First-principles data

At the r²SCAN level, a Ga atom (bonded to 5 O at 1.81 to 2.03 Å) in amorphous gallium-zinc oxide (1:1 Ga:Zn) (defect-free, melt-quenched sample 3) (remark: such values missed their lab check; a learned potential made the glass) shows a ⁷¹Ga C_Q of -17.9 MHz and an electric field gradient asymmetry parameter of 0.32. At the r²SCAN level, the recoil ejection of Mg from the surface of hydroxylated MgO(111), with 13.1 bridging OH per nm² (Mg sitting 2.02 Å below the top atom, 6-fold coordinated to substrate O, kicked straight out along the normal, lateral cell area 0.91 nm², 0 K) shows a ⟨d(Mg-O)⟩ to the surface before the kick of 2.06 angstrom, a Bader effective charge of the struck magnesium atom before momentum transfer of 1.67 e and an avg. Bader charge (bonded O neighbors, pre-kick) of -1.56 e.